IrPdB in Fdd2, no. 43 was studied in r2SCAN, intrinsic part, bands filled at 300 K, where its σSH (r2SCAN) equals 345 ħ/e S/cm and its SHC for spin along the spin-current direction (r2SCAN) equals 181 ħ/e S/cm.

WRh5 in Cmcm was studied in r2SCAN, intrinsic part, bands filled at 300 K, where its σSH (r2SCAN) equals 463 ħ/e S/cm and its SHC for spin along the spin-current direction (r2SCAN) equals 295 ħ/e S/cm.

Within r2SCAN, intrinsic part, bands filled at 300 K, MgGe2Sb2 in Cmcm, no. 63 is found to have a σSH (r2SCAN) of 80 ħ/e S/cm.

Within r2SCAN, intrinsic part, bands filled at 300 K, Hf5Sb3N in P6_3/mcm, no. 193 is found to have a σSH (r2SCAN) of -764 ħ/e S/cm.

Within r2SCAN, intrinsic part, bands filled at 300 K, Hf2MoPd in Fm-3m is found to have a σSH (r2SCAN) of 208 ħ/e S/cm and a SHC for spin along the spin-current direction (r2SCAN) of 0 ħ/e S/cm.

Within r2SCAN, intrinsic part, bands filled at 300 K, LaIr2Zn4 in P42/mnm is found to have a σSH (r2SCAN) of 595 ħ/e S/cm.

Within r2SCAN, intrinsic part, bands filled at 300 K, Ti3PtC in Cmcm, no. 63 is found to have a σSH (r2SCAN) of -10 ħ/e S/cm and a SHC for spin along the spin-current direction (r2SCAN) of 188 ħ/e S/cm.

Within r2SCAN, intrinsic part, bands filled at 300 K, WRu2 in P2_1/m, no. 11 is found to have a σSH (r2SCAN) of 31 ħ/e S/cm and a SHC for spin along the spin-current direction (r2SCAN) of 223 ħ/e S/cm.